Computed values

Formula  Space group  System  Functional  Remark  Result
a-In–Ga–Zn–O with cation ratio In:Ga:Zn = 5:1:3  -  O atom (bonded to 1 In, 1 Ga and 2 Zn; 3.58 Å from the defect) at interstitial H (charge -1; as a hydroxyl; nearest metals In at 2.4 Å, In at 2.6 Å, In at 2.6 Å, Ga at 2.7 Å and In at 3.0 Å)  r²SCAN  not checked against measurements; a learned potential made the glass; the structure isn't a minimum in HSE06; it may ionize in a larger cell; metals trap two of the electrons, and in HSE06 such forms are almost never as stable as charge +1; without the cell's charged background, about 0.2 eV higher per unit of positive charge; with the core hole its sign may differ  initial-state O 1s binding-energy shift (relative to its element's mean in the defect-free film) -0.06 eV; initial-state O 1s binding-energy shift (relative to the same atom without the defect) 0.03 eV
bare molybdenum(110)  -  reaction [C4H10O3P]* + Ru(tmm)(CO)3 → [C4H10O3P]Ru(tmm)(CO)2* + CO (Ru(tmm)(CO)3 = tricarbonyl(trimethylenemethane)ruthenium) at a full inhibitor layer of butylphosphonic acid (bound by BuPO3H2 → PC4H10O3* + ½ H2; 5.9 per nm²), less one molecule per cell,, cell footprint 1.54 nm², gas pressure set to 10 Pa  transition-state theory on rev-vdW-DF2//r2SCAN+rVV10  not checked against measurements; from a constrained structure, not a true saddle; the reference layer relaxed to a lower form; with estimated vibrations  Arrhenius activation energy of the reaction from the adsorbed state (250 °C) 5.20 eV; log10 of the rate constant of the reaction from the adsorbed state in s⁻¹ (250 °C) -39.3; log10 of the reaction probability per collision (250 °C) -54.7
aqueous cleavage of the B-O bond of [B(OH)3-OSiH3]⁻ (a cluster model of borosilicate glass) by water (helped by H3PO4)  -  3 additional explicit water molecules, 1 M etchant, dissociative pathway  ωB97M-V/SMD//B3LYP-D4  this method missed its lab check  gas-phase electronic part of the Gibbs energy barrier at 25 °C 52.8 kJ/mol; continuum solvation part of the Gibbs energy barrier at 25 °C -20.5 kJ/mol; zero-point part of the Gibbs energy barrier at 25 °C 3.1 kJ/mol; thermal enthalpy part of the Gibbs energy barrier at 25 °C -4.2 kJ/mol; entropic (-TΔS) part of the Gibbs energy barrier at 25 °C 10.2 kJ/mol
gaseous GaEt2Cl  -  name: chlorodiethylgallium  binary-encounter-Bethe (BEB) theory on Hartree-Fock orbitals with an ωB97M-V threshold  not checked against measurements  total electron-impact ionization cross section at 10 eV 0.0767 Å²; total electron-impact ionization cross section at 12 eV 0.415 Å²; total electron-impact ionization cross section at 15 eV 2.09 Å²; total electron-impact ionization cross section at 20 eV 6.04 Å²; total electron-impact ionization cross section at 30 eV 11.6 Å²; total electron-impact ionization cross section at 50 eV 16.2 Å²
Pd3Pb2Te2  Pmmn  r2SCAN-relaxed structure, a < c < b  PBEsol + Boltzmann transport with a constant mean free path  the same calculation in r2SCAN missed its lab check  apparent carrier density from the size of the mean Hall coefficient at 295 K 2.16 ×10²² cm⁻³; Hall mobility at 295 K per nm of mean free path 0.877 cm²/(V s)
intermediate of the gas-phase ligand exchange Ru(C2H5)Cp(CO)2 + AlCl3 → Ru(C2H5)Cl(CO)2 + AlCpCl2  -  2S+1 = 1, both reactant-side and product-side bonds present  r2SCAN-D4//ωB97X-D3(BJ)  not checked against measurements  enthalpy at 298 K relative to the separated reactants -27.2 kJ/mol
hafnium disilicide  Cmcm  Hf_Si–Si_i defect pair, most stable configuration found  RPBE + dilute-defect thermodynamics  not checked against measurements  effective (Arrhenius) formation energy at 300 °C (stoichiometric crystal) 5.83 eV; effective (Arrhenius) formation energy at 300 °C (0.2 at.% excess Hf) 4.69 eV; effective (Arrhenius) formation energy at 300 °C (0.2 at.% excess Si) 6.39 eV
diamond-cubic Si Σ3 (77-5)/(-1 -1 11)[1-10] ATGB  -  -  r²SCAN  not checked against measurements; a lower structure may exist; may depend on the cell's size  work of separation to the crystal's plain, relaxed faces 2.69 J/m²